Formula  Space group  Case  Functional  Calculated band gap [eV]
ordered Sn0.5Si0.5O2  P21  -  PBEsol  2.98
tetragonal potassium hydrogen fluoride  -  (100) surface, 14.0 Å thick film  PBEsol  6.89
ZrTi2Si3O12  P1  -  HSE06  5.89
ordered WSe1.5S0.5  Cm  ultrathin sheet, 1L nanosheet  HSE06@PBE  2.17
In2Ga4Se3S3  Cm  -  r2SCAN+D3(BJ)  1.41
K2NaAlF6  Fm-3m  (110) surface, 8.6 Å film  HSE06@PBE  7.42
CaZnCr4S8  F-43m  -  PBEsol  0.86
ordered Si2.5Ge0.5N4  Pm  -  HSE06  5.47